Computed values

With r²SCAN+rVV10, we obtain for the 180° wall between polar domains on the (11-20) plane of wurtzite Al0.500Sc0.250Y0.250N (armchair 180° wall, one random site decoration, 240 sites) an average bond length of Al in the domain interior of 1.934 angstrom, an average bond length of Sc in the domain interior of 2.114 angstrom, an average bond length of Y in the domain interior of 2.284 angstrom, a mean bond length d_av of Al in the domain-wall layer of 1.933 angstrom, a mean bond length d_av of Sc in the domain-wall layer of 2.126 angstrom and a mean bond length d_av of Y in the domain-wall layer of 2.314 angstrom. With r²SCAN+rVV10, we obtain for the 180° domain wall on (21-30) in wurtzite AlN (an IDB* with a kink every 2½ cells, whose step moves those kinks, at +1% biaxial strain across the polar axis) an average bond length of Al in the domain interior of 1.899 angstrom, a mean bond length d_av of Al in the domain-wall layer of 1.893 angstrom and a ⟨d(Al)⟩, saddle point of wall motion of 1.901 angstrom. With r²SCAN+rVV10, we obtain for rutile TiO2 with 2 Ti replaced by Al and 1 oxygen vacancy in a supercell of 16 formula units (lowest-energy configuration found, (100) film coherently strained to RuO2, space group P1) (remark: not checked against measurements; the rutile cell can't hold a distortion that may lower it) a mean Al–X distance (X = bonded atom) of 1.918 angstrom, a length of the shortest bond to any aluminum atom of 1.879 angstrom, an effective coordination number (ECoN) of Al of 5.9, a maximum deviation of aluminum from its ideal crystallographic position of 0.07 angstrom, a mean Ti–X distance (X = bonded atom) of 1.937 angstrom and a length of the shortest bond to any titanium atom of 1.754 angstrom. Calculations on the 180° wall between polar domains on the (21-30) plane of wurtzite AlP (IDB* inversion domain boundary, kinks every 2½ unit cells, wall step by motion of these kinks) with r²SCAN+rVV10 yield an average bond length of Al in the domain interior of 2.368 angstrom, a mean bond length d_av of Al in the domain-wall layer of 2.362 angstrom and a ⟨d(Al)⟩, saddle point of wall motion of 2.357 angstrom. With r²SCAN+rVV10, we obtain for the 180° wall between polar domains on the (11-20) plane of wurtzite Al0.625Sc0.375N (armchair 180° wall, one random site decoration, 240 sites) an average bond length of Al in the domain interior of 1.912 angstrom, an average bond length of Sc in the domain interior of 2.086 angstrom, a mean bond length d_av of Al in the domain-wall layer of 1.909 angstrom and a mean bond length d_av of Sc in the domain-wall layer of 2.100 angstrom. Calculations on perovskite (CaTiO3)_8 containing 4 Ca-site La and 4 Ti-site Al (space group P1, single quasi-random configuration, relaxed stress-free cell) with r²SCAN+rVV10 (remark: not checked against measurements) yield a mean Al–X distance (X = bonded atom) of 1.908 angstrom, a length of the shortest bond to any aluminum atom of 1.873 angstrom, an effective coordination number (ECoN) of Al of 6, a maximum deviation of aluminum from its ideal crystallographic position of 0.05 angstrom and a maximum deviation of oxygen from its ideal crystallographic position of 0.50 angstrom.